Calculated properties

* alpha-Al2O3 (space group R-3c), Si on Al's site next to Zn on Al's site, charge +1, spin 1/2, about C1 symmetry, nucleus: Zn with 6 O at 1.92 to 2.24 Å, part of the defect, 2.07 Å from the atom with the most spin: hybrid DFT (HSE06) (remark: the isotropic part lacks core polarization) zinc-67 hyperfine interaction along the principal axis of weakest coupling -55.0 MHz, ⁶⁷Zn principal hyperfine coupling constant (intermediate in magnitude) -56.6 MHz, ⁶⁷Zn principal hyperfine coupling constant (largest in magnitude) -114 MHz
* rutile SnO2, F–Zn complex (F_O–Zn_Sn), charge 0, spin 1/2, about Cs symmetry, nucleus: Zn with 4 O at 1.97 to 2.08 Å, part of the defect, 2.3 Å from the atom with the most spin: hybrid DFT (HSE06) (remark: the isotropic part lacks core polarization) zinc-67 hyperfine interaction along the principal axis of weakest coupling -4.23 MHz, ⁶⁷Zn principal hyperfine coupling constant (intermediate in magnitude) -4.64 MHz, ⁶⁷Zn principal hyperfine coupling constant (largest in magnitude) -4.98 MHz
* ZnGaInO4 (space group P2/m), Li–W complex (Li_Zn–W_In), Ga and Zn ordered in rows, charge 0, spin 1, on the In site with 6 O at a mean 2.19 Å, about C1 symmetry, nucleus: Zn with 4 O at 1.96 to 2.03 Å, 3.55 Å from the atom with the most spin: hybrid DFT (HSE06) (remark: sensitive to the k-mesh; the isotropic part lacks core polarization) zinc-67 hyperfine interaction along the principal axis of weakest coupling 2.87 MHz, ⁶⁷Zn principal hyperfine coupling constant (intermediate in magnitude) 2.92 MHz, ⁶⁷Zn principal hyperfine coupling constant (largest in magnitude) 3.44 MHz
* wurtzite ZnO, Rh incorporated on the Zn sublattice (Rh_Zn), charge +2, spin 1/2, about Cs symmetry, nucleus: Zn with 4 O at 1.94 to 2.06 Å, 3.42 Å from the atom with the most spin, mean of 2 alike: hybrid DFT (HSE06) (remark: the isotropic part lacks core polarization) zinc-67 hyperfine interaction along the principal axis of weakest coupling 1.89 MHz, ⁶⁷Zn principal hyperfine coupling constant (intermediate in magnitude) 2.29 MHz, ⁶⁷Zn principal hyperfine coupling constant (largest in magnitude) 4.20 MHz
* zinc-blende GaP (space group F-43m), Zn on Ga's site next to Zn on Ga's site, charge -1, spin 1/2, about C2v symmetry, nucleus: Zn with 4 P at 2.35 to 2.39 Å, part of the defect, 2.39 Å from the atom with the most spin, mean of 2 alike: hybrid DFT (HSE06) (remark: probably depends on the cell's size; the isotropic part lacks core polarization) zinc-67 hyperfine interaction along the principal axis of weakest coupling -8.56 MHz, ⁶⁷Zn principal hyperfine coupling constant (intermediate in magnitude) -18.1 MHz, ⁶⁷Zn principal hyperfine coupling constant (largest in magnitude) -21.1 MHz